Simulation summary

Ag1 Au4 Pd4 [#139] | PBEsol | ΔEf: -0.1 eV per atom
(101) Sc1 Se1 Zr1 surface [#129], 10.4 Å thick | r2SCAN | work function: 3.5 eV
Ca1 Ni4 Sr7 [#1] | HSE06 (remark: doubtful: it includes the strain energy of another functional's geometry) | alloy formation enthalpy from the C2/m parent compounds Ca2Ni and Sr2Ni: 3.950 meV atom⁻¹
(11-20) Au1 Ba2 N1 surface [#166], 10.0 Å thick | WC | E_vac − E_CBM: 1.8 eV